DFT results

r2SCAN+rVV10 run on fluorinated hexagonal wurtzite (P6_3mc) ZnO(10-10) with 11.9 F/nm², ligand transfer F* + BFCl2 → Cl* + BF2Cl, which hands Cl to a top Zn atom (originally bonded to 4 F and 1 O), surface unit cell of 1.34 nm² (remark: the surface is metastable, as it has a lower form) finished: r(Cl-Zn) at the TS, bond formed = 2.41 Å, r(B-F) at the TS, bond formed = 1.37 Å, r(B-Cl) at the TS, bond broken = 2.11 Å, r(F-Zn) at the TS, bond broken = 2.43 Å, lower bound on the magnitude of the transition-state imaginary frequency = 66 1/cm